gallium indium arsenide (GaIn<sub>2</sub>As<sub>3</sub>) [Cmcm], under an applied pressure of 1 GPa
functional: DFT (PBEsol)
volume: 24.9 Å³/atom

tantalum hafnium carbide (TaHfC<sub>2</sub>) [P-3m1]
functional: DFT-LDA
volume: 12.0 Å³/atom